[r2SCAN+rVV10//PBE0-D3(BJ)] the gas-phase reaction Al(hfac)(CH3)2 → Al(CH3)2 + hfac, hfac: hexafluoroacetylacetonate (remark: not checked against measurements): ΔH_r(T = 298 K) = 574.9 kJ/mol
[ωB97M(2)//PBE0-D3(BJ)] gas-phase reaction Mo(OEt)6 → MoH(OEt)5 + MeCHO (remark: not checked against measurements): 298 K reaction enthalpy = 152.0 kJ/mol
[ωB97M-V//PBE0-D3(BJ) in PySCF] the gas-phase reaction SiHCl3 → SiHCl2 + Cl (remark: not checked against measurements): ΔH_r(T = 298 K) = 467.3 kJ/mol
[PBE0-D3(BJ)] gas-phase reaction SnH3(NEtMe) → SnH4 + MeN=CHMe (remark: not checked against measurements): 298 K reaction enthalpy = 64.2 kJ/mol, molar reaction entropy Δ_rS_m at 298 K and 1 bar = 141 J/(mol K)
[RPBE//PBE0-D3(BJ)] gas-phase reaction NbCp(CO)4 → Nb(CO)4 + Cp (remark: not checked against measurements): ΔH_r(T = 298 K) = 371.5 kJ/mol
[ωB97M-V//PBE0-D3(BJ)] the gas-phase reaction BiPh3 + NH3 → BiPh2(NH2) + C6H6 (remark: not checked against measurements): 298 K reaction enthalpy = -1.2 kJ/mol, Gibbs free energy of reaction at 298 K and 1 bar = -8 kJ/mol, Gibbs free energy of reaction at 500 K and 1 bar = -15 kJ/mol, Gibbs free energy of reaction at 700 K and 1 bar = -22 kJ/mol
[ωB97M-V//ωB97X-D3(BJ)] gas-phase reaction MoOCl4 + Si(OCH3)(OSiH3)3 → MoO(OSi(OSiH3)3)Cl3 + CH3Cl, second reactant: a molecular model of a methoxy group; surface modeled: silica (remark: not checked against measurements; the new group bends back onto the metal, which a surface may not allow): ΔH_r(T = 298 K) = -65.7 kJ/mol, free enthalpy of reaction Δ_rG at 100 °C and 1 bar = -47.3 kJ/mol, free enthalpy of reaction Δ_rG at 200 °C and 1 bar = -43.6 kJ/mol, free enthalpy of reaction Δ_rG at 300 °C and 1 bar = -40.1 kJ/mol, free enthalpy of reaction Δ_rG at 400 °C and 1 bar = -36.8 kJ/mol
[ωB97M(2)//PBE0-D3(BJ)] the gas-phase reaction Zn(NEtMe)2 + H2S → Zn(NEtMe)(SH) + HNEtMe (remark: not checked against measurements): 298 K reaction enthalpy = -74.3 kJ/mol
[ωB97M-V//ωB97X-D3(BJ)] the gas-phase silylation AlF3 + SiHCl3 → Al(SiCl3)F2 + HF (remark: not checked against measurements): ΔH_r(T = 298 K) = 174.6 kJ/mol, free enthalpy of reaction Δ_rG at 100 °C and 1 bar = 176.4 kJ/mol, free enthalpy of reaction Δ_rG at 200 °C and 1 bar = 177.7 kJ/mol, free enthalpy of reaction Δ_rG at 300 °C and 1 bar = 179.0 kJ/mol, free enthalpy of reaction Δ_rG at 400 °C and 1 bar = 180.4 kJ/mol
[optB88-vdW//PBE0-D3(BJ)] gas-phase reaction Ni(dmap)2 → Ni(dmap) + dmap, dmap: 1-dimethylamino-2-propoxide (remark: not checked against measurements; a ground state's spin is unsure): ΔH_r(T = 298 K) = 415.3 kJ/mol
[CCSD(T)//ωB97X-D3(BJ)] gas-phase reaction MoOF4 + Si(NH2)3 → MoF4 + Si(O)(NH2)3, second reactant: a molecular model of a K centre, which is a threefold Si with an unpaired electron; surface modeled: silicon nitride (remark: not checked against measurements; the pair has a much lower bound form, so the molecule may stay on the site instead): ΔH_r(T = 298 K) = 82.6 kJ/mol
[PBE0-D3(BJ)//ωB97X-D3(BJ)] gas-phase protolysis Ru(C2H5)Cp(CO)2 + HCl → Ru(C2H5)Cl(CO)2 + CpH (remark: the same calculation in ωB97M-V missed its lab check on transition metals' reaction enthalpies): ΔH_r(T = 298 K) = 95.7 kJ/mol
[CCSD(T)//PBE0-D3(BJ)] gas-phase reaction Si3H8 → Si2H6 + SiH2 (remark: not checked against measurements): ΔH_r(T = 298 K) = 227.7 kJ/mol
[r2SCAN-D4//ωB97X-D3(BJ)] reaction of GeCl4 with N2H4 to form GeCl3NHNH2 and HCl in the gas phase: ΔH_r(T = 298 K) = 31.2 kJ/mol
[r2SCAN-D4//ωB97X-D3(BJ)] bimolecular gas-phase exchange PtCl2(CO)2 + Si2H6 → PtHCl(CO)2 + SiH3SiH2Cl (remark: not checked against measurements): ΔH_r(T = 298 K) = -55.4 kJ/mol
[PW6B95-D3(BJ)//ωB97X-D3(BJ)] reaction Mo(N(CH3)2)4(g) + SiH4(g) → Mo(N(CH3)2)3(SiH3)(g) + HN(CH3)2(g) (remark: not checked against measurements; a ground state's spin is unsure): ΔH_r(T = 298 K) = 55.6 kJ/mol
[PBE0-D3(BJ)] the gas-phase reaction Al(C2H5)2Cl → Al(C2H5) + CH3CH2Cl (remark: not checked against measurements): ΔH_r(T = 298 K) = 324.8 kJ/mol, ΔrS at 298 K, 1 bar = 161 J/(mol K)
[PBE0-D3(BJ)] gas-phase reaction Al(acac)3 + HF → AlF(acac)2 + Hacac, acac: acetylacetonato (remark: not checked against measurements): 298 K reaction enthalpy = 13.6 kJ/mol, molar reaction entropy Δ_rS_m at 298 K and 1 bar = 73 J/(mol K)
[ωB97M-V//PBE0-D3(BJ)] gas-phase reaction cyclo[C(CH3)CH2CH2CH2CH] → cyclo[C(CH3)CHCH2CHCH] + H2 (remark: not checked against measurements): ΔH_r(T = 298 K) = 106.2 kJ/mol
[CCSD(T)//ωB97X-D3(BJ)] the gas-phase addition RuO4 + H2 → RuO2(OH)2 (remark: not checked against measurements): ΔH_r(T = 298 K) = -199.2 kJ/mol
[CCSD(T)//ωB97X-D3(BJ)] gas-phase reaction SiCl(CH3)3 + Si(NH2)4 → Si(CH3)3(NHSi(NH2)3) + HCl, second reactant: a molecular model of an amino group; surface modeled: silicon nitride (remark: not checked against measurements): ΔH_r(T = 298 K) = 38.0 kJ/mol
[PBE0-D3(BJ)] the gas-phase reaction Al(N(CH3)2)2Br → Al(N(CH3)2)2 + Br (remark: not checked against measurements): ΔH_r(T = 298 K) = 429.4 kJ/mol, ΔrS at 298 K, 1 bar = 137 J/(mol K)
[r2SCAN-D4//PBE0-D3(BJ)] gas-phase reaction N2H4 → NH2NH + H (remark: not checked against measurements): ΔH_r(T = 298 K) = 318.8 kJ/mol
[r2SCAN-D4//ωB97X-D3(BJ)] homogeneous gas reaction in which IrCl(CO)2 oxidatively adds NH3 to afford IrH(NH2)Cl(CO)2 (remark: the same calculation in ωB97M-V missed its lab check on transition metals' reaction enthalpies): ΔH_r(T = 298 K) = -56.0 kJ/mol